Calculated properties

TiN (space group #225), ordered alloy with Nb on 1 of 8 Ti sites, neutral Ti7NbN8 cell of symmetry Fm-3m, in tension along [100], other stresses relaxed by PBEsol → true stress in tension at 1% strain 5.67 GPa, true stress in tension at 2.5% strain 13.2 GPa, true stress in tension at 5% strain 23.0 GPa, true stress in tension at 7.5% strain 29.9 GPa, true stress in tension at 10% strain 33.9 GPa, true stress in tension at 12.5% strain 35.3 GPa
bare Mo(110), Hf atom (bonded to 4 O, and to Mo of the surface) of intact adsorbed Hf(OEt)4, coverage 0.65 per nm² by PBEsol ΔSCF on r2SCAN+rVV10 geometries (remark: not checked against measurements; less sure for a transition metal in a compound) → core-level Hf 4f7/2 binding-energy shift (relative to Hf bonded to 4 O in gaseous Hf(OEt)4, after adding the adsorbate-free surface's work function) -1.29 eV
amorphous Ga-Zn oxide (Ga:Zn = 1:2), O atom (bonded to 3 Zn; 2.78 Å from the defect) at interstitial H (charge +1; as a hydroxyl; nearest metals Zn at 2.4 Å, Zn at 2.4 Å, Zn at 2.4 Å, Ga at 2.6 Å and Zn at 2.8 Å) by LAK on r2SCAN geometries (remark: such values missed their lab check; a learned potential made the glass; includes a lasting rearrangement of the glass) → ¹⁷O QCC (C_Q) 3.42 MHz
Ge (space group #227), ordered alloy with Sn on 1 of 8 Ge sites, cell formula Ge7Sn, SG P-43m, charge 0, shear plane (111), shear direction [11-2], other σ_ij = 0 by r²SCAN → τ_true(γ = 21%) 5.15 GPa, τ_true(γ = 24.5%) 5.16 GPa, τ_true(γ = 28%) 5.25 GPa, τ_true(γ = 31.5%) 5.22 GPa, τ_true(γ = 35%) 5.06 GPa
amorphous indium gallium zinc oxide with an atomic ratio of In:Ga:Zn = 4:2:3, O atom (of a hydroxyl; neighbours In at 2.13 Å (which has 5 O), Zn at 2.16 Å (4 O), In at 2.22 Å (5 O); H at 0.976 Å; 0.98 Å from the defect) at interstitial H (charge +1; as a hydroxyl; nearest metals In at 2.6 Å, In at 2.7 Å, Zn at 2.9 Å, In at 3.2 Å and In at 3.3 Å), 1 eV line broadening, absolute energy scale set by the measured peak of ZnO by r2SCAN with half a core hole (remark: not checked against measurements; a learned potential made the glass) → X-ray absorption cross-section σ at O K-edge peak 1 of 3 0.71 Mb, O K-edge XAS peak cross-section (peak 2 of 3) 1.62 Mb, absolute height of the 3rd of 3 oxygen K-edge absorption peaks 0.70 Mb
dissociation of adsorbed Rh(cyclo[CCHCHCHCH])(CO)2 into Rh(CO)2* and cyclo[CCHCHCHCH]* on Rh(100) by harmonic transition-state theory on RPBE//rev-vdW-DF2 (remark: an adsorbate's ring lies on the surface, and has nearly left its metal) → 200 °C forward rate constant, log10(k/s⁻¹) 6.2, 300 °C forward rate constant, log10(k/s⁻¹) 7.3, 400 °C forward rate constant, log10(k/s⁻¹) 8.1
HfN (space group #225), Cd hopping between interstitial positions by r²SCAN (remark: not checked against measurements) → 3D migration barrier 2.73 eV, highest saddle-point energy along the Cd diffusion path relative to bulk Cd 15.10 eV, energy of the true interstitial relative to the lowest-energy configuration, in which it occupies a host site 2.06 eV, E_m for the direct interstitial mechanism, solute never residing on a host site 0.68 eV
formation of 2 NH2* from N2H4* on Ir(111) with acac preadsorbed at an areal density of 1.9 nm⁻², 1.61 nm² cell, acac: acetylacetonate by harmonic transition-state theory on RPBE//rev-vdW-DF2 → 200 °C forward rate constant, log10(k/s⁻¹) 9.5, 300 °C forward rate constant, log10(k/s⁻¹) 9.9, 400 °C forward rate constant, log10(k/s⁻¹) 10.3, log10 of the reverse reaction rate per site in s⁻¹ at unit coverages and 300 °C 2.3
clean (111) surface of palladium, C atom (in C2H6N; bonded to 3 H and N; one of 2 alike) of the adsorbed product of the step Ti(NMe2)4 → Ti(NMe2)3* + NMe2*, adsorbate coverage of 0.95 per nm² by RPBE ΔSCF on r2SCAN+rVV10 geometries (remark: its lab check passed, but had no case like this; the product may have lower forms) → binding energy of the C 1s photoemission line (zero at the Fermi level, calibrated using one measured line) 284.97 eV
first intermediate (INT1) of the Si(SiH3)2(OH)-GeH3 + OH⁻ reaction in water (Si–Ge bond cleavage, cluster model of SiGe), 3 further explicit waters, etchant at 1 mol/L, associative path; at this point: adduct by ωB97M-V/SMD//B3LYP-D4 → Wiberg index of the scissile Si–Ge bond to the leaving group 0.39, intrinsic atomic orbital partial charge on the central silicon atom 0.94 e, IAO partial charge of the leaving germanium atom -0.20 e
(-111)-oriented monoclinic ZrO2 after surface hydroxylation (4.5 × 10¹⁴ OH/cm² in bridging sites), intact adsorbed benzaldehyde, adsorbate coverage of 0.75 per nm² by r2SCAN on r2SCAN+rVV10 geometries (remark: a bond of the surface opens) → E_vac(with adsorbate) − E_vac(without adsorbate) -0.13 eV
ZrSiO4 with an amorphous structure, reaction Si-O + H2 → Si-H + H-O of one molecule with one Si-O bond, one typical bond, r(Si–O) = 1.67 Å, CN(attacked Si) = 4 O, CN(leaving O) = 1 Si + 2 Zr, θ at O = 126°, 129° relative to the bond by r2SCAN+rVV10 (remark: barely checked against measurements; a learned potential made the glass; probably about 0.2 eV too low, to judge by coupled cluster on molecules; the search is unsure in glasses with a metal; includes the molecule's move from another atom, where it may react more easily) → reaction barrier measured from the molecule's most stable state beside the bond 2.33 eV